* transition state in the aqueous cleavage of the Ge-H bond of GeH(GeH3)2-H (a cluster model of germanium) by HF, 4 further explicit waters, etchant at 1 mol/L, direct path with no adduct; at this point: Ge-F forms, Ge-H breaks and 5 H transfers: B3LYP-D4/C-PCM internuclear distance of the scissile Ge–H bond to the leaving group 1.812 Å, magnitude of the imaginary vibrational frequency 1098 cm^-1, forming Ge–F bond distance 2.077 Å, angle between the incoming and leaving groups at the reaction center 176 degrees
* third transition state in the aqueous cleavage of the Ge-H bond of Ge(SiH3)2(OH)-H (a cluster model of SiGe) by OH⁻, 3 further explicit waters, etchant at 1 mol/L, associative path; at this point: H transfer: B3LYP-D4/C-PCM internuclear distance of the scissile Ge–H bond to the leaving group 3.340 Å, magnitude of the imaginary vibrational frequency 1155 cm^-1
* the first transition state in the aqueous cleavage of the Ge-H bond of Ge(OH)3-H by HF2⁻, 3 further explicit waters, etchant at 1 mol/L, associative path; at this point: Ge-F forms: B3LYP-D4/C-PCM internuclear distance of the scissile Ge–H bond to the leaving group 1.520 Å, magnitude of the imaginary vibrational frequency 32 cm^-1, forming Ge–F bond distance 2.621 Å, angle between the incoming and leaving groups at the reaction center 79 degrees
* gaseous GeH3(hmds), hmds: bis(trimethylsilyl)amido: PBE0-D3(BJ) interatomic distance between the central germanium atom and the hydrogen atom of the ligand 1.532 Å, interatomic distance between the central germanium atom and the nitrogen atom of the ligand 1.846 Å, intrinsic atomic orbital (IAO) charge of the central Ge atom 0.62 e, Q_Bader of the central Ge 1.61 e
* reaction of GeH4 with SiH4 to form GeH3SiH3 and H2 in the gas phase: ωB97X-D3(BJ) R_Ge–H (reacting bond in reactant 1) 1.53 Å, Mayer bond index for the Ge-H bond that reacts in the first reactant 0.96, Hirshfeld partial charge on the Ge atom of the first reactant 0.24 e, length of the reacting H–Si bond in the second reactant 1.48 Å, Mayer bond order of the second reactant's reacting hydrogen–silicon bond 0.96
* gaseous GeH2(OMe)2⁺, doublet, cation of: dimethoxygermane: ωB97X-D3(BJ) r(Ge-H) (center to ligand) 1.518 Å, shortest centre–ligand Ge–O bond distance 1.721 Å, largest Ge–O separation between centre and ligand 1.984 Å, angle between two Ge–H bonds 124 degrees, smallest angle between Ge–H and Ge–O bonds at the same Ge atom 96 degrees, maximum H-Ge-O angle 116 degrees
* Ge(SiH3)3-H in water, before the bond indicated by the dash is attacked: B3LYP-D4/C-PCM internuclear distance of the scissile Ge–H bond to the leaving group 1.547 Å
* gaseous GeH2(NH3): PBE0-D3(BJ) interatomic distance between the central germanium atom and the hydrogen atom of the ligand 1.594 Å, interatomic distance between the central germanium atom and the nitrogen atom of the ligand 2.175 Å, intrinsic atomic orbital (IAO) charge of the central Ge atom -0.02 e, Q_Bader of the central Ge 0.74 e
* the first transition state in the aqueous cleavage of the Ge-H bond of GeH(GeH3)F-H (a cluster model of germanium) by HF, 3 further explicit waters, etchant at 1 mol/L, associative path; at this point: Ge-F forms and 2 H transfers: B3LYP-D4/C-PCM internuclear distance of the scissile Ge–H bond to the leaving group 1.534 Å, magnitude of the imaginary vibrational frequency 514 cm^-1, forming Ge–F bond distance 2.064 Å, angle between the incoming and leaving groups at the reaction center 86 degrees
* gaseous GeH2(OMe)⁺, singlet, cation of: dihydrido(methoxo)germanium: ωB97X-D3(BJ) r(Ge-H) (center to ligand) 1.519 Å, R_Ge–O 1.685 Å, angle between two Ge–H bonds 129 degrees, smallest angle between Ge–H and Ge–O bonds at the same Ge atom 113 degrees, maximum H-Ge-O angle 118 degrees
* first intermediate in the aqueous cleavage of the Ge-H bond of GeF3-H by HF, 3 further explicit waters, etchant at 1 mol/L, associative path; at this point: adduct: B3LYP-D4/C-PCM internuclear distance of the scissile Ge–H bond to the leaving group 1.517 Å, Ge–O distance to the incoming group 2.061 Å, angle θ between the newly formed bond and the bond to the leaving group (LG) 88 degrees
* intermediate in the aqueous cleavage of the Ge-H bond of GeH(GeH3)2-H (a cluster model of germanium) by OH⁻, 6 further explicit waters, etchant at 1 mol/L, direct path with no adduct; at this point: with the bond broken and a new group on the center: B3LYP-D4/C-PCM internuclear distance of the scissile Ge–H bond to the leaving group 3.578 Å, Ge–O distance to the incoming group 1.838 Å, angle θ between the newly formed bond and the bond to the leaving group (LG) 39 degrees
* transition state for the gas-phase protolysis reaction GeH4 + HI → GeH3I + H2, reaction path with 2S+1 = 1: ωB97X-D3(BJ) r_Ge–H (breaking bond) 1.83 Å, breaking-bond Ge-H MBO 0.34, r_H–I (breaking bond) 2.16 Å, breaking-bond H-I MBO 0.24, forming Ge–I bond length 3.04 Å, forming-bond Ge-I Mayer BO 0.48
* third transition state in the aqueous oxidation of the Ge-H bond of GeF3-H by peracetic acid, 3 further explicit waters, etchant at 1 mol/L, multistep oxidation; at this point: Ge-O forms, H-O forms, Ge-H breaks, O-O breaks and 2 H transfers: B3LYP-D4/C-PCM internuclear distance of the scissile Ge–H bond to the leaving group 1.642 Å, magnitude of the imaginary vibrational frequency 879 cm^-1, forming Ge–O bond distance 3.234 Å, angle between the incoming and leaving groups at the reaction center 80 degrees
* gaseous GeH3(SMe): PBE0-D3(BJ) interatomic distance between the central germanium atom and the hydrogen atom of the ligand 1.524 Å, interatomic distance between the central germanium atom and the sulfur atom of the ligand 2.209 Å, intrinsic atomic orbital (IAO) charge of the central Ge atom 0.44 e, Q_Bader of the central Ge 1.41 e
* the third transition state in the aqueous cleavage of the Ge-H bond of Ge(OH)3-H by F⁻, 3 further explicit waters, etchant at 1 mol/L, associative path; at this point: 2 H transfers: B3LYP-D4/C-PCM internuclear distance of the scissile Ge–H bond to the leaving group 4.333 Å, magnitude of the imaginary vibrational frequency 1071 cm^-1
* second transition state in the aqueous oxidation of the Ge-H bond of Ge(GeH3)2F-H (a cluster model of germanium) by peracetic acid, 3 further explicit waters, etchant at 1 mol/L, multistep oxidation; at this point: Ge-O forms, H-O forms, Ge-H breaks, Ge-O breaks and O-O breaks: B3LYP-D4/C-PCM internuclear distance of the scissile Ge–H bond to the leaving group 1.630 Å, magnitude of the imaginary vibrational frequency 781 cm^-1, forming Ge–O bond distance 3.020 Å, angle between the incoming and leaving groups at the reaction center 6 degrees
* gaseous GeH3Ph: PBE0-D3(BJ) interatomic distance between the central germanium atom and the hydrogen atom of the ligand 1.529 Å, interatomic distance between the central germanium atom and the carbon atom of the ligand 1.939 Å, intrinsic atomic orbital (IAO) charge of the central Ge atom 0.49 e, Q_Bader of the central Ge 1.44 e
* GeH2(GeH3)-H in water, before the bond indicated by the dash is attacked: B3LYP-D4/C-PCM internuclear distance of the scissile Ge–H bond to the leaving group 1.543 Å
* gaseous GeH2(NHMe2): PBE0-D3(BJ) interatomic distance between the central germanium atom and the hydrogen atom of the ligand 1.596 Å, interatomic distance between the central germanium atom and the nitrogen atom of the ligand 2.140 Å, intrinsic atomic orbital (IAO) charge of the central Ge atom -0.03 e, Q_Bader of the central Ge 0.74 e
* third transition state in the aqueous cleavage of the Ge-H bond of GeH(SiH3)(OH)-H (a cluster model of SiGe) by OH⁻, 3 further explicit waters, etchant at 1 mol/L, associative path; at this point: H transfer: B3LYP-D4/C-PCM internuclear distance of the scissile Ge–H bond to the leaving group 3.333 Å, magnitude of the imaginary vibrational frequency 1206 cm^-1
* intermediate in the aqueous cleavage of the Ge-H bond of Ge(GeH3)2(OH)-H (a cluster model of germanium) by F⁻, 3 further explicit waters, etchant at 1 mol/L, direct path with no adduct; at this point: with the bond broken and a new group on the center: B3LYP-D4/C-PCM internuclear distance of the scissile Ge–H bond to the leaving group 3.457 Å, Ge–F distance to the incoming group 1.840 Å, angle θ between the newly formed bond and the bond to the leaving group (LG) 90 degrees
* gaseous GeH3(SiH3)⁺, doublet, cation of: (silyl)germane: ωB97X-D3(BJ) r(Ge-H) (center to ligand) 1.521 Å, R_Ge–Si 2.712 Å, angle between two Ge–H bonds 118 degrees, smallest angle between Ge–H and Ge–Si bonds at the same Ge atom 97 degrees, maximum H-Ge-Si angle 98 degrees
* GeH(SiH3)F-H in water, before the bond indicated by the dash is attacked: B3LYP-D4/C-PCM internuclear distance of the scissile Ge–H bond to the leaving group 1.538 Å
* gaseous GeHF2⁺, singlet, cation of: difluorogermyl radical: ωB97X-D3(BJ) R_Ge–H 1.512 Å, r(Ge-F) (center to ligand) 1.661 Å, angle between two Ge–F bonds 113 degrees, angle F-Ge-H 124 degrees
* precursor complex for the gas-phase GeH4 + SiH2 → GeH3SiH3 insertion, S = 0: ωB97X-D3(BJ) Ge–H distance (bond broken in the reaction) 1.64 Å, Mayer bond order (MBO) of the Ge–H bond cleaved during the reaction 0.56, separation of the germanium and silicon atoms between which the reaction forms a bond 2.68 Å, Ge-Si Mayer bond order (bond formed by the reaction) 0.47, separation of the silicon and hydrogen atoms between which the reaction forms a bond 1.78 Å, Si-H Mayer bond order (bond formed by the reaction) 0.38
* gaseous GeH2(NMe2)2: PBE0-D3(BJ) interatomic distance between the central germanium atom and the hydrogen atom of the ligand 1.539 Å, interatomic distance between the central germanium atom and the nitrogen atom of the ligand 1.826 Å, intrinsic atomic orbital (IAO) charge of the central Ge atom 0.89 e, Q_Bader of the central Ge 1.81 e
* intermediate in the aqueous oxidation of the Ge-H bond of GeH(SiH3)(OH)-H (a cluster model of SiGe) by HO2⁻, 3 further explicit waters, etchant at 1 mol/L, multistep oxidation; at this point: adduct: B3LYP-D4/C-PCM internuclear distance of the scissile Ge–H bond to the leaving group 1.542 Å
* intermediate in the aqueous cleavage of the Ge-H bond of GeH(GeH3)F-H (a cluster model of germanium) by water, 3 further explicit waters, in pure water, associative path; at this point: adduct: B3LYP-D4/C-PCM internuclear distance of the scissile Ge–H bond to the leaving group 1.531 Å, Ge–O distance to the incoming group 2.431 Å, angle θ between the newly formed bond and the bond to the leaving group (LG) 79 degrees
* second transition state in the aqueous oxidation of the Ge-H bond of GeF3-H by H2O2, 3 further explicit waters, etchant at 1 mol/L, multistep oxidation; at this point: H transfer: B3LYP-D4/C-PCM internuclear distance of the scissile Ge–H bond to the leaving group 1.527 Å, magnitude of the imaginary vibrational frequency 411 cm^-1
* third transition state in the aqueous cleavage of the Ge-H bond of Ge(SiH3)F2-H (a cluster model of SiGe) by HF2⁻, 3 further explicit waters, etchant at 1 mol/L, associative path; at this point: Ge-H breaks and H transfer: B3LYP-D4/C-PCM internuclear distance of the scissile Ge–H bond to the leaving group 1.805 Å, magnitude of the imaginary vibrational frequency 688 cm^-1
* gaseous GeHEt3: PBE0-D3(BJ) interatomic distance between the central germanium atom and the hydrogen atom of the ligand 1.543 Å, interatomic distance between the central germanium atom and the carbon atom of the ligand 1.959 Å, intrinsic atomic orbital (IAO) charge of the central Ge atom 0.80 e, Q_Bader of the central Ge 1.51 e